Simulation summary

HSE06 ΔSCF on r²SCAN geometries gives an O atom (of a hydroxyl; neighbours Ga at 1.90 Å (which has 4 O), In at 2.61 Å (6 O); H at 0.984 Å; 0.98 Å from the defect) at interstitial H (charge +1; as a hydroxyl; nearest metals Ga at 2.4 Å, In at 2.6 Å, In at 2.7 Å, In at 2.8 Å and In at 3.1 Å) in amorphous oxide with a metal composition of In:Ga:Zn = 2:1:3 (remark: a learned potential made the glass; without the cell's charged background, about 0.2 eV higher per unit of positive charge) a core-electron binding energy shift ΔCEBE of O 1s from the O mean in the defect-free film of 1.45 eV.